Calculated properties

compound & symmetry & system & functional & result \\
\hline
Ge2Au2Te5 & P-3m1 & - & rVV10 & crystallographic density D$_x$ 7.994 g cm⁻³; ⟨d$_{NN}$⟩ 2.955 Å; cell parameter a 4.266 Å; unit-cell edge length c 15.51 Å; mean Au-site bond distance (CN = 6) 2.939 Å \\
GeSi$_5$N$_8$ & R-3m & under an applied pressure of 12 GPa & DFT-PBEsol & effective mass of electrons 0.33 m_e \\